Calculated properties

Compound & Case & Theory & Remark & Result \\
\hline
a-SiO2 slab with 4.1 surface OH per nm² & reaction O-H* + HfCp(NMe2)3 → O-Hf(C5H5)(NMe2)2* + HNMe2 (HfCp(NMe2)3 = (cyclopentadienyl)tris(dimethylamido)hafnium) at a full inhibitor layer of butanoic acid (bound by nPrCOOH + OH* → C4H7O2* + H2O; 3.4 per nm²), less one molecule per cell,, 1.45 nm² of surface per supercell & rev-vdW-DF2//r2SCAN+rVV10 & not checked against measurements; one patch of a glass that a learned potential made; the slab has a lower form & reaction energy (from the separated reactants to the adsorbed products) -1.89 eV \\
fluorinated α-Al2O3(0001), with 15.3 F per nm² & reaction Al(CH3)* + 2 F* → Al vacancy + AlF2(CH3)(g) at a top Al atom (originally bonded to 3 O and 3 F), 1.37 nm² cell & ωB97M-V//r2SCAN+rVV10 & not checked against measurements & desorption energy of the etch product 3.45 eV \\